First-principles data

HSE06 predicts that a Se_Te center (site 3 of 3) in MgZn₂Te₃ [Cc] (1 out of 18) has a substitution energy of -0.4 eV.

LDA predicts that ordered In₀.₅Al₀.₅Se₀.₈₇₅S₀.₁₂₅ [Pm] (remark: doubtful: it includes the strain energy of another functional's geometry) has a ΔH_mix relative to InAlS₂ (Pnma) and InAlSe₂ (Pnma) of -2.096 meV/atom.

HSE06 predicts that Se substituting for Cl in Cs2PuCl6 [P-3m1] (1 in 18) (remark: doubtful) has a computed max. energy gap near EF of 1.700 eV, a computed E_LUMO − E_HOMO of 1.700 eV, a total spin moment per cell of 11 μB and a maximum site-projected spin moment of 4.285 μB.

HSE06 predicts that a (101̄1) slab of CoPt₂O₆ [P3̄1m] (12.0 Å thick) (remark: doubtful) has a computed bandgap of 0.3 eV.

HSE06 gives a (0001) slab of V₃N₂ [R3̄c] (7.1 Å thick) an average DOS within approximately ±0.2 eV of the Fermi level of 0.500 states/eV per atom.

r2SCAN predicts that Mg3ZnO4 [Imm2] has a volume of 11 Å³ per atom.

r2SCAN+SOC predicts that tetragonal barium metatitanate has a computed bandgap of 2.2 eV. Measurements on BaTiO3 (P4mm) find a band gap of 3.1 eV (bulk).

r2SCAN+SOC predicts that RhPt [I4₁/amd] has a computed bandgap of 0.0 eV.

r2SCAN gives a Cu_W center in C40 tungsten silicide (1 out of 9) a substitution energy of 2.9 eV.

r2SCAN gives a (0 1 0) slab of NiSiSe [Pca2₁] (11.4 Å thick) a conduction band minimum below the vacuum level of 5.1 eV.

r2SCAN+SOC gives Mo substituting for Ti in TiNi2ZnAl4 [I4/mmm] (1 in 4) (remark: doubtful: it includes the strain energy of another functional's geometry) a substitution energy of 0.3 eV.

HSE06 predicts that the (10-10) surface of Ag3Cu [R-3m] (8.1 Å film) has an average DOS within approximately ±0.2 eV of the Fermi level of 0.230 states/eV per atom.

PBEsol predicts that a (0 1 0) slab of MnFeS₃ [P2₁/m] (6.5 Å thick) (remark: doubtful) has an average DOS within approximately ±0.2 eV of the Fermi level of 0.653 states/eV per atom, a spin polarisation near the Fermi level of -13.57 % and a maximum site-projected spin moment of 1.769 μB.

PBEsol gives a neutral Ga vacancy in Hf4GaN2 [P21/m] (28-atom cell) (remark: doubtful: it relaxed to a cell whose proportions differ from the given one's by over 8%) an average DOS within approximately ±0.4 eV of the Fermi level of 0.353 states/eV per atom.

HSE06 predicts that a (1 1 0) slab of Mg₄ZnSn₃ [P4/mmm] (6.8 Å thick) has a work function φ of 4.0 eV.

HSE06 gives a (112̄0) slab of ordered Hf₀.₅Zr₀.₅As₀.₅P₀.₅ [P3̄m1] (9.2 Å thick) an average DOS within approximately ±0.2 eV of the Fermi level of 0.317 states/eV per atom.